Computed values

[HSE06 hybrid DFT] silicon (Si), Au_Si–C_Si complex (remark: shallow levels aren't counted): highest stable charge = 1 e, lowest stable charge = -1 e
[HSE06 hybrid DFT] alpha-aluminum oxide, Zn_Al–v_O complex (remark: shallow levels aren't counted): highest stable charge = 2 e, lowest stable charge = -1 e
[HSE06 hybrid DFT] 4H-silicon carbide, As_Si–C_i complex (remark: shallow levels aren't counted): highest stable charge = 3 e, lowest stable charge = -1 e
[HSE06 hybrid DFT] monoclinic hafnia (P21/c, No. 14), Y_Hf–F_i complex (remark: Y_Hf–F_i(+1) can rearrange into a lower defect; Y_Hf–F_i(+1) is lower with its parts further apart; the host may rearrange around Y_Hf–F_i(+1); a lower state of Y_Hf–F_i(+1) may be missing; Y_Hf–F_i can rearrange into a lower defect; shallow levels aren't counted): highest stable charge = 1 e